Simulation summary

formula  space group  functional  remark  hole mass (harmonic mean over directions) [m_e]
NaHSe  P4mm  N12  doubtful  1.231